- AgAlSnSe4 (I-4): HSE03 theoretical min. direct gap 1.982 eV
- Au3In2 (Fddd): AM05 DOS within ~0.2 eV of EF 0.298 states/eV per atom